According to r2SCAN, ScMgRh₅P₂ [P4/mmm, no. 123] has a resistivity × MFP, worst axis of 12.1 ×10⁻¹⁶ Ω m².

According to r2SCAN, Ni2In-type MnPtGa has a resistivity × MFP, worst axis of 11.2 ×10⁻¹⁶ Ω m² and a spin polarization P of the electric current of 30 %.

At the r2SCAN level, YSc₃Ni₈ [P3m1, no. 156] shows a resistivity × MFP, worst axis of 28.0 ×10⁻¹⁶ Ω m².

At the r2SCAN level, CeCoIn₅ [P4/mmm, no. 123] shows a resistivity × MFP, worst axis of 26.8 ×10⁻¹⁶ Ω m².

At the r2SCAN level, Y2Ni4CuAs3 [P-4m2] shows a resistivity × MFP, worst axis of 34.0 ×10⁻¹⁶ Ω m².

At the r2SCAN level, Sr₄Pt₂Ga₃ [C2/m, no. 12] shows a resistivity × MFP, worst axis of 47.6 ×10⁻¹⁶ Ω m².

At the r2SCAN level, VFe₂Zn [P4/mmm, no. 123] shows a resistivity × MFP, worst axis of 158 ×10⁻¹⁶ Ω m².

According to r2SCAN, Mn₂Fe₇ [P3̄m1, no. 164] has a resistivity × MFP, worst axis of 10.8 ×10⁻¹⁶ Ω m² and a spin polarization P of the electric current of 74 %.